When the (101) surface of Pd2Cu [I4/mmm] (13.2 Å film) is calculated with MGGAC, the DOS within ~0.2 eV of E_F is 1.076 states/eV per atom.